Crystal & Space group & System & Method & Result \\
\hline
Ni6PtFe & P4/mmm & - & r2SCAN & density of states within about 0.2 eV of the Fermi level 0.991 states/eV per atom; spin polarisation near the Fermi level -67.72 %; largest spin moment on one atom 3.091 μB \\
RhPt & P4/mmm & +1.6% biaxial strain in the (110) plane, other dimensions held & PW91 & density of states within about 0.2 eV of the Fermi level 1.820 states/eV per atom \\
Hf2ZrCN2 & P-3m1 & - & PBEsol & density of states within about 0.2 eV of the Fermi level 0.272 states/eV per atom \\
B2 TiCu & Pm-3m & - & r2SCAN & density of states within about 0.2 eV of the Fermi level 0.552 states/eV per atom; mean Fermi velocity 3.982 10⁵ m/s; spin polarisation near the Fermi level -11.45 %; largest spin moment on one atom 0.666 μB \\